Computed values

Q: What does RPBE//rev-vdW-DF2 give for the elementary step CH$_3$NH* + * → CH$_3$* + NH* on Si-terminated CoSi$_2$(111) (remark: not checked against measurements)?
A: The ΔE$_r$ (each adsorbed species calculated separately) is 0.37 eV.

Task: estimate the r²SCAN+rVV10//rev-vdW-DF2 result for the reaction CH2NH2* → CHNH2* + H* on Ru/Si-terminated CsCl-type RuSi(110) (remark: not checked against measurements).
Answer: ΔE$_r$ (each adsorbed species calculated separately) 0.34 eV

Q: What does rev-vdW-DF2 give for the reaction CH3OH* → CH3O* + H* on Ru(0001) (remark: not checked against measurements)?
A: The ΔE$_r$ (each adsorbed species calculated separately) is -0.69 eV.

Q: What does PBE0-D3(BJ) on r²SCAN+rVV10 geometries give for the reaction Al-O + H2 → Al-H + H-O of one molecule with one Al-O bond in a-Al$_2$O$_3$ (at a typical 1.78 Å bond making Al–O–Al angles of 129° and 136°, target Al bonded to 5 O, leaving O to 3 Al) (remark: the same calculation in r2SCAN+rVV10 missed its lab check on reaction energies; a learned potential made the glass; other bonds change too; the search is unsure in glasses with a metal; the attacked bond doesn't fully break)?
A: The energy of the product minus that of the free molecule plus the empty glass is 1.64 eV.

Q: What does r²SCAN on r²SCAN+rVV10 geometries give for the reaction Zr-O + H2O → Zr-OH + H-O of one molecule with one Zr-O bond in a-ZrO$_2$ (at a typical 2.02 Å bond making Zr–O–Zr angles of 107° and 145°, target Zr bonded to 7 O, leaving O to 3 Zr) (remark: the same calculation in r2SCAN+rVV10 missed its lab check on reaction energies; a learned potential made the glass; other bonds change too; the search is unsure in glasses with a metal; the attacked bond doesn't fully break)?
A: The energy of the product minus that of the free molecule plus the empty glass is 0.65 eV.

Task: estimate the rev-vdW-DF2 result for the reaction cyclo[CCCH(O)CCHCH]* → CCHCHCCCHO* on Mo(111) (remark: not checked against measurements).
Answer: ΔE$_r$ (each adsorbed species calculated separately) -1.30 eV

Q: What does optB88-vdW//rev-vdW-DF2 give for the elementary step SiI$_3$CH$_3$* + * → SiI$_2$CH$_3$* + I* on tetragonal MoSi$_2$(112) with Si termination (remark: not checked against measurements)?
A: The ΔE$_r$ (each adsorbed species calculated separately) is -1.49 eV.

Q: What does r²SCAN+rVV10//rev-vdW-DF2 give for the reaction Al(CH3CH(CH2)CH3)Cl* → AlCl* + CH3CH(CH2)CH3* on Al-terminated γ-TiAl(110) (remark: this method puts whole depositions too far uphill; the slab's lower magnetic state isn't used)?
A: The ΔE$_r$ (each adsorbed species calculated separately) is 0.43 eV.

Q: What does optB88-vdW//rev-vdW-DF2 give for CHC(C)NH$_2$* → CC(C)NH$_2$* + H* on Co(0001) (remark: not checked against measurements)?
A: The ΔE$_r$ (each adsorbed species calculated separately) is 0.13 eV.

Q: What does r²SCAN+rVV10 give for the reaction O-H* + HfCp2Me2 → O-Hf(C5H5)2Me* + CH4 (HfCp2Me2 = bis(cyclopentadienyl)dimethylhafnium) on Cu2O(100) with 5.6 bridging OH per nm² (a model of copper's native oxide) (1.43 nm² cell) (remark: not checked against measurements)?
A: The reaction energy from the separated reactants to the adsorbed products is -2.70 eV, the ΔE, separated reactants → separated products is -2.48 eV and the reaction energy for desorption of the gaseous product is 0.22 eV.

Q: What does rev-vdW-DF2//r²SCAN+rVV10 give for the reaction F* + H* → HF(g) (recombinative desorption) at the two atoms of one dimer (Ge-F and Ge-H) on otherwise clean Si(001)-(2×1) surface (surface cell area 2.36 nm²) (remark: not checked against measurements)?
A: The reaction energy to the separated products is 1.31 eV, the ΔE$_{rxn}$ (adsorbed products, before desorption) is 1.09 eV and the energy cost of desorbing the gaseous product from the surface is 0.22 eV.

Task: estimate the RPBE//rev-vdW-DF2 result for the reaction Ni(EtCp)* → Ni(cyclo[C(CHCH3)CHCHCHCH])* + H* on Ni-terminated δ-Ni2Si(100) (axes b < a < c) (remark: this method puts whole depositions too far uphill).
Answer: ΔE$_r$ (each adsorbed species calculated separately) -0.14 eV

Task: estimate the rev-vdW-DF2 result for the reaction of adsorbed cyclo[CH(O)CH$_2$CHCHCHCH$_2$CH$_2$CH] with adsorbed O to adsorbed cyclo[CH(O)CH$_2$CHCHCHCHCH$_2$CH] and OH on Cu(111) (remark: not checked against measurements).
Answer: ΔE$_r$ (each adsorbed species calculated separately) -0.43 eV

Q: What does r²SCAN+rVV10//rev-vdW-DF2 give for H atom transfer from adsorbed C$_2$H$_6$ to the Al-terminated θ-CuAl$_2$(001) surface, leaving C$_2$H$_5$* (remark: not checked against measurements)?
A: The ΔE$_r$ (each adsorbed species calculated separately) is 0.33 eV.

Q: What does rev-vdW-DF2 give for the reaction SiH3OCH(CH2N(CH3)2)(CH3)* → SiH2OCH(CH2N(CH3)2)(CH3)* + H* on Si-terminated NiSi2(111) (remark: not checked against measurements)?
A: The ΔE$_r$ (each adsorbed species calculated separately) is -0.88 eV.

Task: estimate the rev-vdW-DF2 result for the reaction H2* → 2 H* on Ir(111) precovered with 5.8 CO per nm² (1.03 nm² cell) (remark: not checked against measurements).
Answer: ΔE$_r$ (each adsorbed species calculated separately) -0.75 eV